Butanethiol adsorbed on aminated monoclinic HfO2(001) with 3.8 × 10¹⁴ cm⁻² bridging NH2 and 3.8 × 10¹⁴ cm⁻² bridging OH (surface cell area 1.06 nm²) was studied in r2SCAN+rVV10 (remark: the slab has a lower form), where its closest S···Hf contact, S of the molecule to Hf of the surface equals 2.99 angstrom, its closest S···H contact, S of the molecule to H of the surface equals 2.44 angstrom and its Q_Bader(adsorbate) equals 0.04 e. An O atom (neighbours Ga at 1.90 Å (which has 5 O), In at 2.04 Å (5 O), In at 2.20 Å (6 O)) in amorphous indium gallium zinc oxide with an atomic ratio of In:Ga:Zn = 3:1:2 (quenched structure 2, no defects, broadening of 1 eV, energy axis shifted so the ZnO peak matches experiment) was studied in r2SCAN with half a core hole (remark: not checked against measurements; a learned potential made the glass), where its height of the only peak in the O K-edge absorption cross-section equals 1.33 Mb. Vanadium on the silicon site in α-quartz silicon(IV) oxide (P3221, #154) (spin state with total moment 0 μB for defect charge +1 and 1 μB for defect charge 0) was studied in HISS, where its ΔQ in the one-dimensional configuration coordinate diagram (+1/0) equals 1.86 amu^½ Å and its ΔR_max between charge states +1 and 0 equals 0.18 angstrom. Within transition-state theory on HSE06-D3(BJ)//r2SCAN+rVV10, the reaction O-H* + Ru(tmm)(CO)3 → O-Ru(CO)3(tmm·H)* (Ru(tmm)(CO)3 = tricarbonyl(trimethylenemethane)ruthenium) on amorphous TiO2 with 4.1 OH per nm² (1.46 nm² cell, gas at 10 Pa) (remark: r2SCAN+rVV10 missed its lab check on sticking probabilities; one patch of a glass that a learned potential made; the product can fall back, so it assumes a further step that takes 1 s) is found to have a log10 of the net turnover frequency in s⁻¹ at 150 °C, neglecting competing reactions of -4.1, a log10 of the net turnover frequency in s⁻¹ at 250 °C, neglecting competing reactions of -3.5, a log10 of the net turnover frequency in s⁻¹ at 350 °C, neglecting competing reactions of -4.6 and a log10 of the net turnover frequency in s⁻¹ at 450 °C, neglecting competing reactions of -5.9. Mg:HfO2 in the non-polar Pbcn phase, with Mg on 3.12% of cation sites and compensating V_O on 1.56% of O sites (in-plane cell vectors of the polar phase's (001) plane scaled by -1% biaxial strain, own orientation of lowest energy, one special quasi-random Hf31MgO63 cell) was studied in r2SCAN+rVV10, where its Bader charge of Mg (average) equals 1.76 e, its Bader charge of Hf (average) equals 2.73 e and its Bader charge of O (average) equals -1.37 e. Within r2SCAN+rVV10, a wurtzite-type Al0.67Sc0.33N(0001) capacitor with Hf-terminated HfN(111) electrodes at zero bias (8-cation-layer film, minority cations ordered in zigzag chains, NaCl-type HfN electrodes strained to the film's lattice, monodomain, sharp interfaces) (remark: the same calculation in HSE06 missed its lab check; a band edge is near the Fermi level in r2SCAN+rVV10, so carriers may spill into the film) is found to have an n-type Schottky barrier with polarisation pointing away from the interface of 0.69 eV, a φBn at the interface where P points from the film into the electrode of 0.24 eV, a Φp (P pointing away from the interface) of 2.49 eV and a p-type Schottky barrier with polarisation pointing towards the interface of 2.95 eV. An O atom (neighbours Zn at 1.96 Å (which has 4 O), Zn at 2.01 Å (4 O), Zn at 2.04 Å (4 O), In at 2.27 Å (5 O); 2.68 Å from the defect) at interstitial H (charge 0; as H on metal; nearest metals Zn at 1.7 Å, Zn at 2.1 Å, Zn at 2.8 Å, Zn at 3.0 Å and Zn at 3.1 Å) in amorphous indium zinc oxide with an atomic In:Zn ratio of 1:3 was studied in r²SCAN (remark: a learned potential made the glass; the structure isn't a minimum in HSE06; this form is never the stable one in HSE06), where its s-projected atomic spin population (PAW sphere) equals 0.003 electrons and its p component of the local spin magnetization in the PAW sphere equals 0.068 electrons. Within r2SCAN-D4//ωB97X-D3(BJ), the gas-phase dissociation ZrCpH3 → ZrCpH2 + H (remark: not checked against measurements) is found to have a bond dissociation energy at 0 K of 3.02 eV. Within PBEsol on HSE06 geometries, the V_N-C_Si associate in beta-trisilicon tetranitride (P63/m, #176) (charge 0, spin 1/2, on the N site with 3 Si at a mean 1.73 Å, about Cs symmetry, nucleus: Si with 4 N at 1.73 to 1.74 Å, 5.17 Å from the atom with the most spin, mean of 2 alike) (remark: the isotropic part lacks core polarization) is found to have an isotropic ²⁹Si hyperfine parameter A_iso of -8.10 MHz and a silicon-29 dipolar hyperfine coupling constant (A∥ − A_iso)/2 of -0.45 MHz. the 6-cation-layer free-standing (100) slab of C2/m θ-Al2O3 (Miller indices referred to a 11.8 × 2.9 × 5.6 Å cell, 2×1 surface cell, 3 HF adsorbed per 33 Å² cell on each surface) was studied in r2SCAN+rVV10 (remark: not checked against measurements), where its effective co-ordination number of cation layer 1, counting inwards from each face and averaging the two equals 4.6, its effective co-ordination number of cation layer 2, counting inwards from each face and averaging the two equals 4.9 and its effective co-ordination number of cation layer 3, counting inwards from each face and averaging the two equals 4.9. The reaction SiHSiH3(g) + H* → SiH2(SiH3)* (insertion in a surface bond) at a surface Si atom on H-covered Si(111) (1.15 nm² cell) was studied in HSE06-D3(BJ)//r2SCAN+rVV10 (remark: not checked against measurements; a structure isn't fully relaxed), where its ΔE_rxn from the separated reactants to the product equals -3.17 eV. Within scalar-relativistic CCSD(T), a single gas-phase pair of neutral Na and Rb atoms (lowest-lying state found, unrestricted orbitals) (remark: unlike r2SCAN's) is found to have a net number of unpaired spins at a separation of 0.3 Å of 2, a net number of unpaired spins at a separation of 0.35 Å of 2, a net number of unpaired spins at a separation of 0.4 Å of 2, a net number of unpaired spins at a separation of 0.45 Å of 2, a net number of unpaired spins at a separation of 0.5 Å of 2 and a net number of unpaired spins at a separation of 0.6 Å of 2. Within HSE06 on r2SCAN geometries, an In atom (bonded to 6 O at 2.07 to 2.38 Å) in a-InGaZnO4 (no defects, quench #8) (remark: such values missed their lab check, which had only other elements; a learned potential made the glass) is found to have a ¹¹⁵In nuclear quadrupole coupling constant (C_Q) of -261 MHz. aqueous-phase C2H6NO2⁺ (singlet, protonated at amine N and carboxyl O; ligand, in any protonation state: glycinate) was studied in ωB97M-V/SMD//B3LYP-D4 with no outer waters, where its energy of the highest occupied molecular orbital equals -11.314 eV, its E_LUMO (possibly a diffuse state) equals 0.836 eV, its solvation free energy (continuum model) equals -334.3 kJ/mol and its electric dipole moment with respect to the center of mass equals 8.38 D. Within DLPNO-CCSD(T)/CBS//B3LYP-D4 plus ωB97M-V/SMD solvation, the aqueous cleavage of the Si-C bond of Si(OH)2F-CH3 (a cluster model of a low-k organosilicate) by HF (3 further explicit waters, etchant at 1 mol/L, associative path) (remark: this method missed its lab check) is found to have a Gibbs free energy barrier at 25 °C (largest rise from the reactants or any preceding minimum) of 159.6 kJ/mol and a log10 of the per-bond transition state theory rate in s⁻¹ at 25 °C in 1 M etchant of -15.2. a single gas-phase pair of neutral H and Rb atoms (lowest electronic state found, head-on collision, vs. center-of-mass energy) was studied in scalar-relativistic Hartree-Fock (remark: not checked against measurements), where its distance of closest approach r0 at E = 1 eV equals 1.682 angstrom, its distance of closest approach r0 at E = 3 eV equals 1.463 angstrom, its distance of closest approach r0 at E = 10 eV equals 1.090 angstrom, its distance of closest approach r0 at E = 30 eV equals 0.772 angstrom, its distance of closest approach r0 at E = 100 eV equals 0.510 angstrom and its distance of closest approach r0 at E = 300 eV equals 0.3139 angstrom. Within r2SCAN + defect scattering theory, off-center Cl on Al's site in Al3Ir (P63/mmc) (the 2b Al site) (remark: not checked against measurements; the lattice has imaginary phonons in one or more functionals) is found to have an average residual resistivity per at.% over crystal directions, dilute limit of 106 μΩ cm per at.%, a dρ_0,a/dc (c → 0) of 116 μΩ cm per at.% and a residual resistivity increase per at.% of defects along [001], dilute limit of 86.8 μΩ cm per at.%. Within RPBE on rescaled rev-vdW-DF2 geometries, substitutional Al at a site 2.3 Å below the Pt(111) surface (remark: the same calculation in rev-vdW-DF2 missed its lab check on pure metals) is found to have an E_sub (Al replacing Pt, solid Al and Pt as references) of -2.99 eV and a seg. energy (ref. like site at depth 4.6 Å, negative favors this site) of -0.14 eV. Mn substituting for Sc at the coincidence interface of Al3Sc(111) with O-terminated α-quartz SiO2(0001) (most stable site, one solute atom per 0.87 nm², matched at 3:4 surface cells, rotated by 30°, SiO2 strained by 1.7% and 1.7%) was studied in r²SCAN (remark: an idealized interface, with no sites tried inside the SiO2; the partner has distorted; a lower structure may exist), where its d_min(Mn-Al) at the Mn solute equals 2.58 angstrom, its on-site moment of the Mn solute by Hirshfeld population analysis equals 3.37 μB and its Voronoi volume VV of solute Mn equals 15.7 Å^3. CHCC adsorbed on Si-terminated ZrSi2(021) (axes c < a < b) was studied in rev-vdW-DF2, where its q_ads (Bader) equals -1.96 e, its adsorbate-induced work function change, one adsorbate per 0.92 nm² equals -0.33 eV and its highest-frequency harmonic mode of the adsorbate equals 3029 1/cm. Within RPBE//rev-vdW-DF2, NH2 adsorbed on Ir(211) precovered with 9.1 NH per nm² (1.09 nm² cell) (remark: the same calculation in rev-vdW-DF2 missed its lab check on clean surfaces; the layer rearranges into a higher form than its reference, and a lower one may exist) is found to have a formation energy relative to NH3(g) and H2(g) of 0.50 eV and a change in adsorbate binding energy from the clean surface (positive = weakened, negative = strengthened) of 1.33 eV. the clean NiAl(110) surface with an adsorbed Cu_6 cluster (lowest-energy non-flat-lying structure) was studied in r2SCAN+rVV10, where its d_min(Cu-Cu) in the cluster equals 2.32 angstrom, its nearest-neighbor distance to a surface Ni atom equals 2.33 angstrom, its Bader net charge on the supported cluster (positive = electron-deficient) equals -1.49 e, its Hirshfeld-partitioned net spin moment on the supported cluster equals 0.0 μB and its cluster–support adhesion energy, E_adh (gas-phase cluster fixed in the adsorbed geometry as reference, positive for binding) equals 10.19 eV. Within GGA-PBEsol, a 2-atom Bi cluster on W(110) (lowest form found, unreacted with the surface) (remark: the same calculation in r2SCAN+rVV10 missed its lab check) is found to have an Eb = [n E_adatom/slab − E_cluster/slab − (n − 1) E_slab]/n of -0.04 eV, a ΔE for detaching one adatom to infinite separation on the surface of -0.08 eV and an average energy per atom needed to remove all atoms of the cluster from the surface to vacuum as free atoms of 4.60 eV. Within DD-PBE0 on HSE06 geometries, interstitial O in monoclinic ZrO2 (P21/c) (charge -1, spin 1/2, about C1 symmetry, nucleus: Zr with 8 O at 2.06 to 2.37 Å, 2.36 Å from the atom with the most spin) (remark: this charge is never the stable one; the isotropic part is numerically unsure by about 3 MHz; the isotropic part lacks core polarization) is found to have an a_iso(⁹¹Zr) of 3.87 MHz.